formula & space group & case & functional & remark & result \\
\hline
bare Cu(100) substrate & - & ordered monolayer of the sulfonic acid C6H6O3S (R-SO3H → RSO3* + ½ H2, R = phenyl), 3.94 molecules per nm², 2 per cell & rev-vdW-DF2 & this kind of calculation missed its lab check; such tilts were far too large & average tilt of the tails away from the perpendicular to the surface 11 ° \\
oxygen vacancy with incorporated sulfur near the interface between amorphous HfO2 and the amorphous InGaZnO4 beneath it & - & 0.8 Å into the amorphous InGaZnO4 from interface 1 & r2SCAN & one site in one model; a nearby site is lower; a lower state of another sort isn't counted; includes a wider rearrangement of the stack; a lower structure may be missing; the passivant doesn't stay bonded at the defect; an unsure charge correction; not checked against measurements & binding energy of S relative to a free S atom (positive if bound), Fermi level at the VBM of amorphous InGaZnO4 7.07 eV \\
interstitial K in amorphous Ru37Ta37N26 & - & relaxed from the largest voids, mean over sites & PBEsol on r2SCAN geometries & the same calculation in r2SCAN missed its lab check; a learned potential made the glass; other atoms move most in some hops; single hops understate the barrier to diffusion & lowest single-hop migration barrier 2.46 eV; saddle-point energy of the lowest-barrier hop relative to bulk K 5.00 eV \\
Ir & Fm-3m, No. 225 & interstitial C paired with Mn substituting for Ir, 108-site supercell, 4.32 Å apart, sharing 1 host neighbour, C beside 6 Ir & RPBE on rescaled r2SCAN geometries & not checked against measurements; the functionals find different magnetic states & binding energy (positive for attraction) 0.052 eV \\
HCOO on Ru(10-15) precovered with 1.8 ethylbenzene molecules per nm² & - & 1.69 nm² cell, PhEt: ethylbenzene & optB88-vdW//rev-vdW-DF2 & the same calculation in rev-vdW-DF2 missed its lab check on clean surfaces & ΔE_form with H2O, CH4 and H2 gases as the energy reference -0.32 eV \\
hydroxylated monoclinic HfO2(001), with 7.6 bridging OH per nm², then modified (OH replaced by Br: 0.9 per nm²) & - & recoil ejection of HfBr from the surface, kick along the outward normal to the group HfBr as a whole, which has 6 Hf-O bonds to the surface and whose Hf lies 2.44 Å below the highest atom, 1.06 nm² cell at 0 K, one trajectory after a recoil of 17.0 eV, the departing fragment being the kicked atoms with any ligands that hung on them, less any that have broken away & r2SCAN molecular dynamics & may be off, as the trajectory didn't conserve energy well & kinetic energy associated with the fragment's normal velocity at 14.8 fs 15.09 eV; kinetic energy associated with the fragment's normal velocity at 31.3 fs 12.53 eV; kinetic energy associated with the fragment's normal velocity at 47.8 fs 10.46 eV; kinetic energy associated with the fragment's normal velocity at 65.8 fs 8.39 eV; kinetic energy associated with the fragment's normal velocity at 88.3 fs 5.81 eV; kinetic energy associated with the fragment's normal velocity at 115.3 fs 3.41 eV \\
β-Si3N4 & P63/m & Pd on Si's site, charge +1, spin 1/2, about Cs symmetry, nucleus: N with 3 Si at 1.71 to 1.73 Å, 4.39 Å from the atom with the most spin & HSE06 & - & ¹⁴N Fermi contact hyperfine constant 4.58 MHz; axial part b of the ¹⁴N hyperfine interaction (A∥ = a_iso + 2b) 1.83 MHz; quadrupolar coupling constant C_Q for nitrogen-14 -2.00 MHz; EFG asymmetry parameter η 0.19; integrated spin magnetization in the atom's Voronoi volume 0.032 electrons; PAW-sphere s spin population of the atom 0.002 electrons \\
outward diffusion of N at the Al-terminated Al3Ti(110) surface & - & the most weakly bound atom of an adsorbed layer of 5.7 N atoms/nm² (4 per cell), with the others left on the surface, from its most stable site up to 2.15 Å deep to that on the surface & RPBE + harmonic transition-state theory on rescaled rev-vdW-DF2 geometries and vibrations & not checked against measurements & log₁₀[k(200 °C)/s⁻¹] 10.4; log₁₀[k(300 °C)/s⁻¹] 10.8; log₁₀[k(400 °C)/s⁻¹] 11.1 \\
zinc-blende CdTe & F-43m & As on Te's site next to P on Te's site, charge +2, C1 symmetry, local vibrational mode: the 2nd highest of 5 found about its light atoms, mainly a stretch of Cd-P & r2SCAN & the defect has a further local mode, which wasn't calculated & harmonic vibrational frequency 320 1/cm; harmonic wavenumber for a supercell of 64 lattice sites with single-k-point sampling 321 1/cm \\
tetragonal SrTiO3 & I4/mcm & W on Ti's site, net spin 0 μB at charge +2 and 1 μB at charge +1 & r2SCAN & one charge would lose its carrier to a band; depends on the cell's size; may include a distortion of the host itself; this method missed its lab check & trap level E_t − E_v (2+/+) 2.41 eV; trap depth E_c − E_t (2+/+) -0.11 eV \\
NH3-aided aqueous reaction of water with the SiGe model cluster GeH(OH)2-SiH3 that breaks the Ge–Si bond & - & 3 further explicit waters, etchant at 1 mol/L, associative path & PBE0-D3(BJ)/SMD//B3LYP-D4 & this method missed its lab check; in ωB97M-V/SMD it lies below a neighboring minimum, so is no barrier from that side & Gibbs free energy difference ΔG at 25 °C of transition state 1 (Ge-O formation accompanied by H transfer) with respect to the sum of the isolated reactants 43.2 kJ/mol \\
MnCl2 (10-14) & - & reaction Mn* + 2 Cl* + 2 PF3(g) → Mn vacancy + MnCl2(PF3)2(g) at a top Mn atom (originally bonded to 5 Cl), 1.58 nm² cell & HSE06-D3(BJ)//r2SCAN+rVV10 & not checked against measurements & overall energy of reaction per atom etched 2.37 eV \\
clean RuAl(110) surface & - & ordered monolayer of the thiol C12H10S (R-SH → RS* + ½ H2, R = biphenyl-4-yl), 3.19 molecules per nm², 2 per cell & optB88-vdW on rev-vdW-DF2 geometries & not checked against measurements; r2SCAN+rVV10's magnetism here may be an artefact; a ring has leant over, and binds through its carbons & monolayer formation energy per molecule from the uncoated substrate and the vapor (negative values favorable) -2.92 eV \\
the reaction Mo(CH2CHCH2)Cp(CO)2* → Mo(CH2CHCH2)(CO)2* + (Cp)* on Mo(321) precovered with 10.8 H per nm² & - & 1.67 nm² cell & RPBE//rev-vdW-DF2 & the barrier may be too high, as the path starts above the reactants' lowest state; the clean surface was searched harder than the layer & ΔE_TS relative to the clean surface (gas-phase reference for both) 2.94 eV \\
ZrN & Fm-3m, No. 225 & Os in solid solution, rich limits set by the pure elements or spontaneous vacancies, ignoring other compounds & r2SCAN & this method missed its lab check & equilibrium activation energy for diffusion by the N vacancy mechanism, relative to its most stable site (Zr-rich limit) 3.19 eV; equilibrium activation energy for diffusion by the N vacancy mechanism, relative to its most stable site (N-rich limit) 8.72 eV \\
amorphous In-Zn mixed oxide with a molar In-to-Zn ratio of 2:1 & - & In atom (bonded to 6 O; 3.76 Å from the defect) at interstitial H (charge +1; as a hydroxyl; nearest metals In at 2.6 Å, Zn at 2.6 Å, In at 2.7 Å, In at 2.7 Å and In at 3.0 Å) & LAK on r2SCAN geometries & such values missed their lab check, which had only other elements; a learned potential made the glass; includes a lasting rearrangement of the glass & C_Q(¹¹⁵In) -197 MHz \\
elementary step CCO* + * → CO* + C* on Rh(100) & - & - & optB88-vdW//rev-vdW-DF2 & the same calculation in rev-vdW-DF2 missed its lab check & E_TS − E_IS, with the adsorbed reactant as initial state 0.51 eV \\
cleavage of the Si–N bond of the silicon nitride cluster model SiF3-NHSiF3 by HF in aqueous solution & - & 3 further explicit waters, etchant at 1 mol/L, associative path & ωB97M-V/SMD//B3LYP-D4 & this method missed its lab check & electronic energy ΔE of the third reaction intermediate (adduct) measured from the separated reactants -112.4 kJ/mol; electronic energy of the fourth transition state relative to the separated reactants (Si-N breaks and H transfer) -84.0 kJ/mol; electronic energy ΔE of the product complex referenced to the free reactants -103.3 kJ/mol \\
Ge(100)-(2×1) surface with one OH and one H per dimer (all OH on the same side of the dimer row) & - & etch step (*Ge)2(*GeH)Ge(OH) + HF(g) → (*Ge)2(*GeH)GeF + H2O(g) (HF replacing OH), at the Ge that starts bonded to O at 1.80, Ge at 2.44, Ge at 2.45 and Ge at 2.52 Å, whose 1.80 Å bond breaks, 1.28 nm² cell & r2SCAN+rVV10 & its k-points omit Γ, so the gap may be too wide & position of the slab's lowest empty electronic level after the step and loss of any gaseous product (vacuum level set to zero) -3.95 eV \\
2H-AlN & - & Ga-for-Al substitution complexed with a Si-for-Al substitution, charge -1, atom: Si with 4 N at 1.68 to 1.80 Å, part of the defect & r2SCAN ΔSCF & such values missed their lab check; the frozen core may make Si's shifts 10 to 20% too large & Si 2p core-level binding energy shift relative to substitutional Si on the Al site in charge state +1 -1.38 eV; initial-state Si 2p binding-energy shift with respect to the Si_Al defect with charge +1 -1.31 eV; final-state component of the Si 2p CLS (vs. Si_Al with q = +1) -0.07 eV \\
amorphous 2:1:2 indium-gallium-zinc oxide & - & Ga atom (bonded to 4 O; to 5 O without the defect; 3.29 Å from the defect) at interstitial H (charge -1; as a hydroxyl; nearest metals Zn at 2.3 Å, Zn at 2.4 Å, In at 2.4 Å, Zn at 2.5 Å and Ga at 3.3 Å) & r2SCAN & such values missed their lab check; a learned potential made the glass; it may ionize in a larger cell; metals trap two of the electrons, and in HSE06 such forms are almost never as stable as charge +1 & ⁷¹Ga quadrupolar coupling constant C_Q 12.2 MHz; EFG asymmetry parameter η 0.33 \\
amorphous In-Ga mixed oxide with a molar In-to-Ga ratio of 1:1 & - & O atom (bonded to 2 In and 2 Ga; 2.72 Å from the defect) at an O vacancy holding two H (charge +2; as one H on metal and a hydroxyl; the missing O was bonded to 3 Ga; nearest metals Ga at 1.9 Å, Ga at 2.0 Å, Ga at 2.4 Å, In at 3.3 Å and Ga at 3.3 Å) & r2SCAN & such values missed their lab check; a learned potential made the glass & ¹⁷O quadrupole coupling C_Q (eQV_zz/h) 3.83 MHz; EFG asymmetry parameter η 0.45 \\
the reaction Mo(CH3C(CH2)(CH3)N)((CH3)3CN)* → Mo((CH3)3CN)* + CH3C(CH2)(CH3)N* on Mo/Si-terminated tetragonal MoSi2(110) & - & - & harmonic transition-state theory on r2SCAN+rVV10//rev-vdW-DF2 & the same calculation in rev-vdW-DF2 missed its lab check on barriers & log10 of the forward rate coefficient in s⁻¹ at 200 °C -2.5; log10 of the forward rate coefficient in s⁻¹ at 300 °C 0.2; log10 of the forward rate coefficient in s⁻¹ at 400 °C 2.1; log10 of the reverse rate constant in s⁻¹ at 300 °C, per site at unit coverages 4.7 \\
hafnon (HfSiO4) & - & P-for-Si substitution complexed with a Ti-for-Hf substitution, charge -2, spin 1/2, about C1 symmetry, nucleus: Ti with 7 O at 2.05 to 2.55 Å, part of the defect and with the most spin & HSE06 & - & integrated spin magnetization in the atom's Voronoi volume 0.923 electrons; PAW-sphere s spin population of the atom 0.005 electrons; p-projected spin magnetization within the atom's PAW sphere 0.006 electrons; integrated d spin density inside the atomic PAW sphere 0.896 electrons \\